Computed values

LDA gives Ta2VO6 in C2/m a net moment of 0.33 μB per atom. LDA gives neutral interstitial Ba (Ba$_{i}$) in BaBiSe$_3$ in P-1, No. 2 (supercell size: 30 atoms, reference: pure elements) (remark: doubtful: it includes the strain energy of another functional's geometry) a defect formation energy of -1.68 eV. rVV10 gives a Br atom occupying a C lattice site (BrC) in AgNCO in P2$_1$/m, No. 11 (on 1 of 8 sublattice sites) a substitution energy of 4.48 eV. HISS gives the (0 1 0) RaMg$_2$S$_3$ surface in Immm, No. 71 (slab thickness = 10.4 Å) an electron affinity of 2.14 eV. r²SCAN predicts that a neutral Ag interstitial in PtAg15 in P-6m2 (32-atom cell, Ag-rich) has a defect formation energy of 3.49 eV. optB88-vdW predicts that RbBe$_4$As$_2$P in C2/m, No. 12 (remark: doubtful: it includes the strain energy of another functional's geometry) has an energy of mixing from RbBe4P3 and RbBe4As3 in the R-3m structure of 12.01 meV/atom. HSE12 gives the (11-20) Co$_2$Ni$_7$ surface in P-31m, No. 162 (slab thickness = 8.5 Å) (remark: doubtful: the run may have ended in a false, metastable or unconverged electronic or spin state) a work function of 4.04 eV. r²SCAN predicts that a neutral vacancy on the Pt sublattice (VPt) in MgPt$_2$Si$_2$ in C2/m, No. 12 (30 atoms/cell) has a density of states within about 0.4 eV of the Fermi level of 0.275 states/eV per atom.